Calculated properties

amorphous HfO2 with 6.7 OH per nm², reaction O-H* + HfCp(NMe2)3 → O-Hf(C5H5)(NMe2)2* + HNMe2 (HfCp(NMe2)3 = (cyclopentadienyl)tris(dimethylamido)hafnium) at a full inhibitor layer of 1,2,4-triazole (bound by triazole + OH* → C2H2N3* + H2O; 4.2 per nm²), less one molecule per cell,, 1.19 nm² cell, gas at 10 Pa
functional: transition-state theory on r2SCAN+rVV10
remark: not checked against measurements; a surface atom is drawn up, over an unknown barrier; from a constrained structure, not a true saddle; one patch of a glass that a learned potential made; the top may be a constrained point on the way into the layer; with estimated vibrations
Arrhenius activation energy of the reaction from the adsorbed state at 250 °C: 1.29 eV
log10(A / s⁻¹) for the reaction from the adsorbed state at 250 °C: 9.2
common logarithm of the forward reaction rate coefficient (per second, from the adsorbed state) at 250 °C: -3.2
log10 of the reverse rate constant in s⁻¹ at 250 °C: 2.4
log10 of the reaction probability per surface collision at 250 °C: -13.7

a-SiO2 with an OH site density of 4.1 sites/nm², reaction O-[C10H23Si]* + MoO2Cl2 → O-MoOCl2(O[C10H23Si])* at a full inhibitor layer of (dimethylamino)dimethyl(octyl)silane (bound by SiMe2(nOct)(NMe2) + H* → SiC10H23* + C2H7N; 2.8 per nm²), less one molecule per cell,, A = 1.45 nm², P = 10 Pa
functional: transition-state theory on ωB97M-V//r2SCAN+rVV10
remark: not checked against measurements; one patch of a glass that a learned potential made; the product can fall back, so it assumes a further step that takes 1 s; the reference layer relaxed to a lower form; the slab has a lower form; with estimated vibrations
log10(r_net / s⁻¹) per site at 250 °C, competing reactions neglected: -11.8
log10(r_net / s⁻¹) per site at 400 °C, competing reactions neglected: -11.8
log10(r_net / s⁻¹) per site at 550 °C, competing reactions neglected: -12.3

clean (110) facet of W, reaction [C4H9S]* + MoO2Br2 → Br* + [C4H9S]MoO2Br* at a full inhibitor layer of butanethiol (bound by BuSH → C4H9S* + ½ H2; 6.1 per nm²), less one molecule per cell,, 1.48 nm² periodic slab model
functional: r2SCAN+rVV10
remark: not checked against measurements; the reference layer relaxed to a lower form; the top may be a constrained point on the way into the layer
transition-state level, with the zero of energy at the separated reactants: -0.59 eV

bare (100) face of TiN, reaction RuCpEt(CO)2 → Ru(C5H5)(CO)2* + Et* (RuCpEt(CO)2 = dicarbonyl(cyclopentadienyl)(ethyl)ruthenium) at a full inhibitor layer of acetic acid (bound by AcOH → C2H3O2* + ½ H2; 5.6 per nm²), 1.78 nm² periodic slab model
functional: rev-vdW-DF2//r2SCAN+rVV10
remark: not checked against measurements; a product has no bond to the surface, and might desorb; other bonds change too
reaction energy with the products still adsorbed, referenced to the separated reactants: 1.59 eV